ωB97X-D3(BJ) gives gaseous Rh(Me-amd)(C2H4)⁻ (doublet, anion of: (N,N'-dimethylacetamidinato)(ethylene)rhodium) a centre-to-ligand Rh–N distance of 2.237 Å, a centre-to-ligand Rh–C distance of 2.054 Å, a C2H4-Rh-N angle of 150 degrees and a ∠N–Rh–N of 59 °.

PBE0-D3(BJ) gives gaseous Rh(Me-amd)(CO)2 (Me-amd: N,N'-dimethylacetamidinato) a distance from the central Rh to the ligand N atom of 2.067 Å, a distance from the central Rh to the ligand C atom of 1.846 Å, an IAO atomic charge at the Rh centre of 0.45 e and a net atomic charge of the central rhodium atom by Bader partitioning of 0.65 e.

ωB97X-D3(BJ) predicts that gaseous Rh(Me-amd)(C2H4)2 (name: (N,N'-dimethylacetamidinato)bis(ethylene)rhodium) has a centre-to-ligand Rh–N distance of 2.073 Å, a centre-to-ligand Rh–C distance of 2.112 Å, a C2H4-Rh-C2H4 angle of 97 degrees, a smallest C2H4-Rh-N angle of 99 degrees, a largest C2H4-Rh-N angle of 164 degrees and a ∠N–Rh–N of 64 °.

ωB97X-D3(BJ) gives gaseous Rh(NH2)3⁺ (doublet, cation of: triamidorhodium) a centre-to-ligand Rh–N distance of 1.820 Å and a ∠N–Rh–N of 120 °.

ωB97X-D3(BJ) predicts that the transition state of the gas-phase protolysis Rh(Me-amd)(CO)2 + HCOOH → Rh(HCOO)(CO)2 + HMe-amd (singlet path; HMe-amd: N,N'-dimethylacetamidine, Me-amd: N,N'-dimethylacetamidinate) has a breaking rhodium–nitrogen bond distance of 2.12 Å, a Mayer bond order (MBO) of the Rh–N bond being broken of 0.57, a breaking hydrogen–oxygen bond distance of 1.47 Å, a Mayer bond order (MBO) of the H–O bond being broken of 0.31, an interatomic distance R(Rh-O) of the incipient bond of 2.43 Å and a Rh–O Mayer bond order (forming bond) of 0.24.

ωB97X-D3(BJ) gives the gas-phase reaction RhCl(PF3)2 + N2H4 → Rh(NH2NH)(PF3)2 + HCl a r(Rh–N) for the bond formed in the first product of 2.01 Å, a Mayer bond order of the first product's new rhodium–nitrogen bond of 1.30, a Hirshfeld atomic charge of rhodium in product 1 of 0.05 e, a r(H–Cl) for the bond formed in the second product of 1.28 Å and a Mayer's bond order for the new hydrogen-chlorine bond in the second-listed product of 0.99.

ωB97X-D3(BJ) gives the reactant complex of the gas-phase protolysis Rh(Me-amd)(CO)2 + HI → RhI(CO)2 + HMe-amd (singlet; HMe-amd: N,N'-dimethylacetamidine, Me-amd: N,N'-dimethylacetamidinate) a d(Rh–N) for the bond broken by the reaction of 2.06 Å, a Mayer bond order for the rhodium–nitrogen bond that undergoes cleavage in the reaction of 1.04, a d(H–I) for the bond broken by the reaction of 1.69 Å, a Mayer bond order for the hydrogen–iodine bond that undergoes cleavage in the reaction of 0.78, a rhodium–iodine distance for the bond that the reaction forms of 3.59 Å and a Mayer bond order (MBO) of the Rh–I bond created during the reaction of 0.17.

ωB97X-D3(BJ) predicts that the gas-phase protolysis Rh(cod)Cp + N2H4 → Rh(NH2NH)(cod) + CpH (cod: 1,5-cyclooctadiene) has a r(Rh–N) for the bond formed in the first product of 1.99 Å, a Mayer bond order of the first product's new rhodium–nitrogen bond of 1.17, a Hirshfeld atomic charge of rhodium in product 1 of 0.28 e, a r(H–C) for the bond formed in the second product of 1.11 Å and a Mayer's bond order for the new hydrogen-carbon bond in the second-listed product of 0.92.

ωB97X-D3(BJ) gives the reactant complex of the gas-phase ligand exchange Rh(Me-amd)(CO)2 + BH3 → RhH(CO)2 + BH2N(C(CH3)(NCH3))(CH3) (singlet; Me-amd: N,N'-dimethylacetamidinate) a d(Rh–N) for the bond broken by the reaction of 2.08 Å, a Mayer bond order for the rhodium–nitrogen bond that undergoes cleavage in the reaction of 0.70, a d(B–H) for the bond broken by the reaction of 1.22 Å, a Mayer bond order for the boron–hydrogen bond that undergoes cleavage in the reaction of 0.93, a rhodium–hydrogen distance for the bond that the reaction forms of 2.94 Å and a Mayer bond order (MBO) of the Rh–H bond created during the reaction of 0.00.